Simulation summary

| Compound | Space group | Case | Method | Dissociation barrier of adsorbed NH3 (RPBE) [eV] | RPBE energy barrier for dissociative chemisorption of NH3(g) [eV] | RPBE dissociative adsorption energy of NH3 (adjacent fragments) [eV] | RPBE transition-state energy for NH3 dissociation [eV] | RPBE molecular adsorption energy of NH3 [eV] |
|---|---|---|---|---|---|---|---|---|
| Gd2Cu3Sn6 | I4mm | (001) surface | RPBE | 1.25 | 0.59 | 0.00 | 0.59 | -0.65 |